## Rb4Au7Sn2 (space group R-3m, rhombohedral)
DFT (r2SCAN) results
reflectance trough wavelength: 620 nm
minimum reflectance of the dip: 33 %

## CaRhAl (space group Pnma, orthorhombic)
DFT (r2SCAN) results
reflectance trough wavelength: 700 nm
minimum reflectance of the dip: 56 %

## La3Ni2Rh2Ge4 (space group Immm, orthorhombic)
DFT (r2SCAN) results
reflectance trough wavelength: 560 nm
minimum reflectance of the dip: 43 %

## CaZn4Sn3 (space group P4/mmm)
DFT (r2SCAN) results
reflectance trough wavelength: 620 nm
minimum reflectance of the dip: 56 %

## TiPtCuGa (space group F-43m, cubic)
DFT (r2SCAN) results
reflectance trough wavelength: 450 nm
minimum reflectance of the dip: 43 %

## LaScPt (space group P4/nmm, tetragonal)
DFT (r2SCAN) results
reflectance trough wavelength: 420 nm
minimum reflectance of the dip: 35 %

## Ti2Ni3Al (space group Cmmm, orthorhombic)
DFT (r2SCAN) results
reflectance trough wavelength: 650 nm
minimum reflectance of the dip: 39 %

## LaTiAsO (space group P4/nmm, tetragonal)
DFT (r2SCAN) results
reflectance trough wavelength: 630 nm
minimum reflectance of the dip: 21 %

## Ti2MoNi (space group Fm-3m, cubic)
DFT (r2SCAN) results
reflectance trough wavelength: 550 nm
minimum reflectance of the dip: 52 %

## NiRhSi (space group Pnma, orthorhombic)
DFT (r2SCAN) results
reflectance trough wavelength: 460 nm
minimum reflectance of the dip: 42 %

## yttrium palladium borocarbide (YPd2B2C) (space group I4/mmm, tetragonal)
DFT (r2SCAN) results
reflectance trough wavelength: 490 nm
minimum reflectance of the dip: 32 %

## MnCu3 (space group Pm-3m, cubic)
DFT (r2SCAN) results
reflectance trough wavelength: 620 nm
minimum reflectance of the dip: 47 %